First-principles data

Task: estimate the GGA-PBEsol result for monoclinic La2AgSi (space group #11).
Answer: density of states within about 0.4 eV of the Fermi energy 0.994 states/eV per atom

Q: What does OFR2 give for a S_O center in cubic NbO (space group #221) (site fraction 1/12)?
A: The density of states within about 0.4 eV of the Fermi energy is 0.415 states/eV per atom.

Q: What does mBEEF give for tetragonal Au2Ag (space group #139)?
A: The density of states within about 0.4 eV of the Fermi energy is 0.267 states/eV per atom.

Task: estimate the r²SCAN result for a neutral Nb vacancy (4-fold site) in Nb5S2 (space group I4/mmm) (35-atom cell).
Answer: density of states within about 0.4 eV of the Fermi energy 0.655 states/eV per atom

Task: estimate the TM result for a P_S center in 2H-NbS2 (dopant: P, 25%).
Answer: density of states within about 0.4 eV of the Fermi energy 0.500 states/eV per atom

Q: What does HSE06 give for a Fe_Mn center in L21 MnRu2Sb (site fraction 1/8)?
A: The density of states within about 0.4 eV of the Fermi energy is 0.306 states/eV per atom, the spin polarization near EF is 60.79 %, the total magnetization of the cell is 34.25 Bohr magnetons and the largest single-site spin moment (m_max) is 4.158 Bohr magnetons.

Q: What does MGGAC give for P substituting for Se (site 2 of 4) in Ta7Se12 (space group C2/m) (1 in 24)?
A: The density of states within about 0.4 eV of the Fermi energy is 0.486 states/eV per atom.

Task: estimate the r²SCAN+SOC result for NbPtSi (space group Pnma).
Answer: density of states within about 0.4 eV of the Fermi energy 0.527 states/eV per atom

Task: estimate the HSE06 result for a neutral Ta_i center in trigonal Ta7NbN4 (space group #156) (48 atoms/cell).
Answer: density of states within about 0.4 eV of the Fermi energy 0.362 states/eV per atom

Q: What does vdW-DF3-opt1 give for a Zn_Ru center in CsCl-type TiRu (site fraction 1/16)?
A: The density of states within about 0.4 eV of the Fermi energy is 0.373 states/eV per atom.

Q: What does HSE06 give for hexagonal Y2MnGa3 (space group #194)?
A: The density of states within about 0.4 eV of the Fermi energy is 0.444 states/eV per atom, the spin polarization near EF is 16.06 %, the arithmetic mean of the Voigt and Reuss shear moduli is 51.14 GPa, the isotropic Young's modulus in the Voigt–Reuss–Hill (VRH) scheme is 124.4 GPa, the c11 is 138.2 GPa and the c12 is 38.78 GPa.

Q: What does r²SCAN give for a neutral V_C center in monoclinic Zr2AuC (space group #11) (32 atoms/cell)?
A: The density of states within about 0.4 eV of the Fermi energy is 0.577 states/eV per atom.